Calculated properties

crystal & space group & case & method & remark & substitution energy [eV] \\
\hline
AlSr2O3H & I4mm, No. 107 & aluminum-site cadmium, sublattice concentration 1/9 & DFT-PBEsol & - & 7.09 \\
Al3C & R-3m & Ga substituting for Al (12-fold site), 1 in 21 & PET-OMat-S (machine-learned potential) & - & 0.00 \\
Al3AsSb2 & Pm & Mg substituting for Al (site 4 of 6), 1 in 12 & PET-MAD-S 1.6 (machine-learned potential) & - & 0.10 \\
Y4SiAs2Se & I-4m2, No. 119 & arsenic-site antimony (site 2 of 2), sublattice concentration 1/8 & DFT-PBEsol & - & 1.08 \\
D019 Fe3Ga & P63/mmc & Pd substituting for Fe, 1 in 18 & DFT-PBEsol & - & -0.08 \\
In3CuAu2Y2Ca & Cm, No. 8 & gold-site palladium, sublattice concentration 1/6 & SevenNet-l3i5 (machine-learned potential) & - & -0.15 \\
Sn4S5SeTe2 & Pm & As substituting for S (site 5 of 5), 1 in 10 & vdW-DF2 & doubtful: it includes the strain energy of another functional's geometry & 1.02 \\
SnTi3 & Pm-3m, No. 221 & tin-site calcium, sublattice concentration 1/8 & DFT (LDA) & - & 3.39 \\
Sn2Pd3S2 & I213, No. 199 & sulfur-site nitrogen, sublattice concentration 1/8 & BEEF-vdW & - & 2.45 \\
WMoAl10 & P312 & Sn substituting for Al (site 1 of 5), 1 in 30 & hybrid DFT (HSE06) & doubtful: it includes the strain energy of another functional's geometry & 1.42 \\
Al3Ru5Ta2 & P-1, No. 2 & aluminum-site mercury (site 1 of 2), sublattice concentration 1/9 & DFT-PBEsol & - & 3.02 \\
VMgO3 & Cmcm, No. 63 & magnesium-site antimony, sublattice concentration 1/6 & DFT-PBEsol & - & 5.64 \\
fluorite-type Sn2Pt & - & tin-site niobium, sublattice concentration 1/16 & hybrid DFT (HSE06) & doubtful & 0.24 \\
SnCu2 & P4/nmm, No. 129 & tin-site gallium, sublattice concentration 1/8 & PET-OMAD-S (machine-learned potential) & - & 0.14 \\
arsenopyrite-type iridium pernitride & - & nitrogen-site beryllium (site 1 of 2), sublattice concentration 1/24 & DFT (r2SCAN) & - & 1.58 \\
Nb2ZrHf2S10 & P3m1, No. 156 & niobium-site vanadium (site 1 of 2), sublattice concentration 1/6 & HSE06+D3(BJ) & doubtful: it includes the strain energy of another functional's geometry & -0.51 \\
MAX-phase GaMo2C & - & carbon-site selenium, sublattice concentration 1/8 & hybrid DFT (HSE06) & - & 2.60 \\
Al3PtCo2Zr3 & P-62m, No. 189 & cobalt-site rhodium, sublattice concentration 1/6 & optB88-vdW & doubtful: it includes the strain energy of another functional's geometry & -0.85 \\
CoRhV6 & Pm-3, No. 200 & cobalt-site iridium, sublattice concentration 1/4 & PET-OMat-S (machine-learned potential) & - & -1.32 \\
SnIn2Te & I-42d, No. 122 & tin-site bismuth, sublattice concentration 1/8 & DFT (LDA) & doubtful: it includes the strain energy of another functional's geometry & 0.07 \\
In5P3S3 & Pm, No. 6 & indium-site lead (next to 1 P and 3 S), sublattice concentration 1/15 & DFT (r2SCAN) & - & 1.55 \\
MoN & P63/mmc & Sr substituting for Mo (site 1 of 2), 1 in 16 & r2SCAN+SOC & doubtful: it includes the strain energy of another functional's geometry & 1.61 \\
Ba3FeN3 & P63/m & O substituting for N, 1 in 12 & DFT (r2SCAN) & doubtful: it includes the strain energy of another functional's geometry & -2.70 \\
ordered Ga0.25Al0.75N & P-4m2, No. 115 & aluminum-site zinc (site 2 of 2), sublattice concentration 1/24 & DFT (r2SCAN) & - & 4.78 \\